Calculated properties

## triclinic HfZr2Se3S3 (P1, No. 1)
r2SCAN+D3(BJ) results
mean distance from S to its 3 nearest neighbours: 2.555 Å

## monoclinic ordered In0.25Ga0.75As0.75Sb0.25 (Pm, No. 6)
optPBE-vdW results
lowest optical phonon at the zone centre (negative if imaginary): 39.52 cm⁻¹

## MgLu2SnO6 (R-3), on the lattice of MgLa2SnO6
DFT-r2SCAN results
lowest optical phonon at the zone centre (negative if imaginary): 116.5 cm⁻¹
mean electronic relative permittivity: 3.815
long-wavelength refractive index (mean over directions): 1.953
birefringence (extraordinary less ordinary index): -0.035

## Ti3RuCu4 (P4/mmm)
MACE-MPA-0 (machine-learned potential) results
remark: without LO-TO splitting
highest zone-center phonon frequency: 296 cm-1

## RhO2F6 (P-1), at 2 GPa
r2SCAN+D3(BJ) results
largest spin moment on one atom: 1.288 μB

## tetragonal ordered Mg0.5Hg0.5F2 (P4/mmm, No. 123)
SevenNet-0 (machine-learned potential) results
formation energy: -2.31 eV/atom

## rhombohedral ordered Hg0.4Mg0.6S0.8Se0.2 (R3m, No. 160)
DFT-PBEsol results
shear modulus (Hill average): 15.89 GPa
Young's modulus (Hill average): 43.54 GPa
elastic constant C11: 79.24 GPa
elastic constant C12: 48.47 GPa
elastic constant C13: 41.27 GPa

## VRh3 (Pm-3m), +0.75% uniaxial strain along [111]
DFT-HSE06 results
computed band gap: 0.00 eV

## orthorhombic NbNi2 (Immm, No. 71)
r2SCAN+rVV10 results
volume: 12.7 Å³/atom

## hexagonal Sc3O (P6_3/mcm, No. 193)
HSE12 results
computed band gap: 0.00 eV

## monoclinic AgPbBr3 (Pm, No. 6), +1.2% biaxial strain in the (001) plane
r2SCAN+rVV10 results
volume: 35.1 Å³/atom

## tetragonal Rb2HgSnTe4 (I-42m, No. 121)
HSE06@PBE results
computed smallest direct gap: 1.523 eV